{"formula": "trigonal CdGeSb₂Te₄I₂", "sg": "P3̄m1, trigonal", "xc": "r2SCAN meta-GGA", "bulk modulus B_0 [GPa]": 18}